First-principles data

Calculations on a surface O atom (bonded to 2 Hf, and to Ta of the adsorbate; 0.1 Å above the adsorbate-free surface's top heavy atom; one of 2 alike) beside the adsorbed product of the step O-H* + TaCl5 → O-TaCl4* + HCl on HfO₂(001) (monoclinic, hydroxylated, bridging OH at 7.6 nm⁻²) (adsorption density 0.95 nm⁻²) with PBEsol ΔSCF on r2SCAN+rVV10 geometries (remark: its lab check passed, but had no case like this; the product may have lower forms) yield an O 1s core-level binding energy (CLBE, from the surface's pre-adsorption vacuum level, aligned to one measured peak) of 535.62 eV and a binding energy offset of the oxygen 1s photoemission peak from the substrate's own peak of 0.22 eV.

Calculations on a surface O atom (bonded to H and Al, and to W of the adsorbate; 0.1 Å below the adsorbate-free surface's top heavy atom) beside intact adsorbed WF6 on a-Al₂O₃ (7.2 OH/nm²) (adsorption density 0.90 nm⁻²) with HSE06 ΔSCF on r2SCAN+rVV10 geometries (remark: its lab check passed, but had no case like this; one small patch, and a learned potential made the glass; the surface is metastable, as it has a lower form; a bond of the surface opens) yield an O 1s core-level binding energy (CLBE, from the surface's pre-adsorption vacuum level, aligned to one measured peak) of 538.21 eV and a binding energy offset of the oxygen 1s photoemission peak from the substrate's own peak of 2.22 eV.

With PBEsol ΔSCF on r2SCAN+rVV10 geometries, we obtain for a surface O atom (bonded to Si, and to W of the adsorbate; accepting an H bond from O; 0.6 Å below the adsorbate-free surface's top heavy atom) beside the adsorbed product of the step O-H* + O-W(NtBu)2(NMe2)* → (O)2W(NtBu)2* + HNMe2 (earlier: W(NtBu)2(NMe2)2 binds at O-H and loses NMe2 as HNMe2) on a-SiO₂ (4.1 OH/nm²) (adsorption density 0.69 nm⁻²) (remark: its lab check passed, but had no case like this; one small patch, and a learned potential made the glass; the surface is metastable, as it has a lower form; the product may have lower forms) an O 1s core-level binding energy (CLBE, from the surface's pre-adsorption vacuum level, aligned to one measured peak) of 537.55 eV and a binding energy offset of the oxygen 1s photoemission peak from the substrate's own peak of -0.62 eV.